normal Si-Si bond with an extra H atom near the interface of SiO₂ on the (001) face of Si₀.₇₅Ge₀.₂₅ strained to Si, 1.6 Å into the Si0.75Ge0.25 from interface 1
functional: HISS
remark: one site in one model; a metastable level in HSE06; its depth differs with its charge; the same calculation in HSE06 missed its lab check
(+1/0) charge transition level above the VBM of Si₀.₇₅Ge₀.₂₅: 0.82 eV
(0/-1) charge transition level above the VBM of Si₀.₇₅Ge₀.₂₅: 0.83 eV